First-principles data

| Compound | Space group | System | experimental value | Theory | Theoretical bandgap energy [eV] |
|---|---|---|---|---|---|
| ScNaP2O7 | C2, monoclinic | - | - | r2SCANh | 6.5 |
| (100) ZnIrLa surface | Pnma, orthorhombic | 10.6 Å thin film | - | mTASK | 0.0 |
| (100) TiAg2MgSe4 surface | I-4, tetragonal | 11.8 Å thin film | - | HSE06 | 2.2 |
| (010) Al2Ga3PAs4 surface | Cm, monoclinic | 4.0 Å thin film | - | HSE06 | 2.5 |
| As3Se4 | R-3m | - | - | HSE06+D3(BJ) | 0.0 |
| (110) TaZrC surface | C2/m, monoclinic | 9.1 Å thin film | - | r2SCAN | 0.0 |
| (010) PbCsAs surface | R3m, rhombohedral | 10.9 Å thin film | - | HSE06 | 1.0 |
| Al3GaN3Sb | P3m1, trigonal | ultrathin sheet, 1 layer thick | - | r2SCAN | 0.0 |
| NiSc2As | - | (010)-oriented film, about 9 Å thick, orientation given in the ordered crystal's axes, with palladium in place of the outermost nickel | - | PBEsol | 0.0 |
| (010) PdK2S2 surface | Cmc21, orthorhombic | 17.2 Å thin film | - | HSE06 | 1.3 |
| CaBi | P4/mmm | - | - | r2SCAN+D3(BJ) | 0.0 |
| (110) ZnCaBaAs2 surface | Cmc21, orthorhombic | 8.4 Å thin film | - | TM | 1.2 |
| Sc5SeS5 | P-1 | (010) surface, 5.5 Å film | - | HSE12s | 0.0 |
| GaNi2Si | P4/mmm, tetragonal | - | - | PBEsol | 0.0 |
| V3S2 | I4/mmm | - | - | r2SCAN+rVV10 | 0.0 |
| CoNiAl6 | R3m | - | - | r2SCAN+rVV10 | 0.0 |
| CoPt3Cu2 | Pmm2 | (110) surface, 8.7 Å film | - | HSE06 | 0.0 |
| GaRhSe3 | P21/m, monoclinic | ultrathin sheet, thickness of 3 layers | - | r2SCAN+D3(BJ) | 1.0 |
| (001) GeTe2 surface | C2/c, monoclinic | 11.5 Å thin film | GeTe2 (phase not stated): optical gap 0.7 eV (film, crystallised by annealing at 200 C, 100 nm thick, Tauc plot) | HSE06 | 1.2 |
| Nb2FeTe5S | Cm, monoclinic | - | - | PBEsol+DMFT | 0.0 |
| Ga2VZr6 | - | (10-10)-oriented film, about 13 Å thick, orientation given in the ordered crystal's axes, with tin in place of the outermost gallium | - | optPBE-vdW | 0.0 |
| PdSe | P42/mmc | (101) surface, 6.3 Å film | PdSe (B34, P42/m): band gap 0.2 eV (polycrystal, thermal gap, n-type) | r2SCAN+SOC | 0.4 |
| MnPbZnMgO6 | R3, rhombohedral | - | - | HSE06 | 2.5 |
| YZr2Zn | P4mm | - | - | BEEF-vdW | 0.0 |
| (110) AlZn5Ag4 surface | P4/mmm, tetragonal | 7.9 Å thin film | - | HISS | 0.0 |
| MnPd3Ga2 | P4/mmm | (110) surface, 6.6 Å film | - | HSE06 | 0.0 |
| SnMgKCsS4 | I222, orthorhombic | - | - | LDA | 2.2 |
| ScIBr | P21/m, monoclinic | ultrathin sheet, thickness of 4 layers | - | r2SCAN | 0.0 |
| (010) NbHf3VC5 surface | Imm2, orthorhombic | 6.7 Å thin film | - | rev-vdW-DF2 | 0.0 |
| Cu3Ag4Pt | Pmmm, orthorhombic | - | - | HSE06 | 0.0 |
| AlPt2Co3 | P4/mmm, tetragonal | - | - | r2SCAN | 0.0 |
| Fe3Co3Pt | I4mm | - | - | PBEsol+DMFT | 0.0 |